Simulation summary

## CoPd$_5$GeSi$_2$ (Amm2)
HSE06 results
formation enthalpy: -0.6 eV/atom

## RuSi2 (Fm-3m)
MACE-MPA-0 (machine-learned potential) results
formation enthalpy: -0.3 eV/atom
experiment: RuSi2 (phase not stated): formation enthalpy -16 kcal/mol, or -0.231 eV/atom (298 K)

## Ru$_3$ZnAl$_4$ (Pmmm)
TM results
remark: doubtful: it includes the strain energy of another functional's geometry
formation enthalpy: -0.6 eV/atom

## orthorhombic CsSnBr$_3$
PBEsol results
formation enthalpy: -1.4 eV/atom

## TiSiO4 (Pnc2)
r2SCAN results
formation enthalpy: -3.0 eV/atom

## Ga$_4$BAs$_5$ (R3m)
PET-OMat-S (machine-learned potential) results
formation enthalpy: -0.1 eV/atom

## MnCuPt$_8$ (P4/m)
HSE06 results
remark: not the ground state; doubtful: it includes the strain energy of another functional's geometry
formation enthalpy: -0.3 eV/atom

## MnHgS$_2$ (Pmc2$_1$)
HSE06 results
remark: not the ground state
formation enthalpy: -0.7 eV/atom

## VB$_3$ (C2/m)
r2SCAN+rVV10 results
formation enthalpy: -0.6 eV/atom

## Hf$_2$TiSe$_3$S$_3$ (P1)
r2SCAN+rVV10 results
remark: doubtful: it includes the strain energy of another functional's geometry
formation enthalpy: -1.6 eV/atom

## Sr$_2$AgAuBi$_2$ (Cm)
PBEsol results
formation enthalpy: -0.7 eV/atom

## BaScF$_5$ (P4/mmm)
PET-MAD-S 1.6 (machine-learned potential) results
formation enthalpy: -4.2 eV/atom

## Sc$_3$Ni$_2$Ga (P4/mmm)
BEEF-vdW results
formation enthalpy: -0.6 eV/atom

## BeAg2GeS4 (I-42m)
PET-OMAD-S (machine-learned potential) results
formation enthalpy: -0.4 eV/atom

## CrVO4-type InVO$_4$
LDA results
formation enthalpy: -2.3 eV/atom

## TaSi$_5$Mo$_2$Ru$_4$ (I4/mmm)
PBEsol results
formation enthalpy: -0.5 eV/atom

## PbHgSTe (Pmm2)
r2SCAN results
formation enthalpy: -0.3 eV/atom

## SnTaSbO$_6$ (C2)
HSE06 results
formation enthalpy: -1.9 eV/atom

## MgZnCdSe$_2$Te (Cm)
r2SCAN results
formation enthalpy: -0.9 eV/atom

## Ag$_2$SnSe$_3$ (Imm2)
TPSS results
remark: doubtful: it includes the strain energy of another functional's geometry
formation enthalpy: -0.2 eV/atom

## Sn2Hg2SeTe3 (R3m)
HSE06 results
remark: doubtful: it includes the strain energy of another functional's geometry
formation enthalpy: -0.2 eV/atom

## TaAgPtPd (I-4m2)
HSE06 results
formation enthalpy: -0.3 eV/atom

## Y$_2$Ni$_2$Si (Immm)
vdW-DF2 results
remark: doubtful: it includes the strain energy of another functional's geometry
formation enthalpy: -0.6 eV/atom

## rhombohedral perovskite LaGaO$_3$
HSE06 results
formation enthalpy: -2.8 eV/atom

## MgSnN$_2$ (I4$_1$/amd)
WC results
remark: doubtful: it includes the strain energy of another functional's geometry
formation enthalpy: -0.4 eV/atom

## Ti$_2$CoN (Cmcm)
RPA@r2SCAN results
formation enthalpy: -0.9 eV/atom

## Cs$_5$CuAs$_2$ (R-3m)
LDA results
formation enthalpy: -0.3 eV/atom

## BaSrAg$_2$S$_2$Se (Cm)
BLYP results
remark: doubtful: it includes the strain energy of another functional's geometry
formation enthalpy: -1.3 eV/atom

## P$_2$OS$_2$ (Cmc2$_1$)
rVV10 results
formation enthalpy: -0.6 eV/atom

## CuSbS (Pmn2$_1$)
LDA results
formation enthalpy: -0.2 eV/atom

## Hg4SeTe3 (Amm2)
optB88-vdW results
remark: doubtful: it includes the strain energy of another functional's geometry
formation enthalpy: -0.1 eV/atom

## HfPt2Te6 (R-3)
optB86b-vdW results
formation enthalpy: -0.4 eV/atom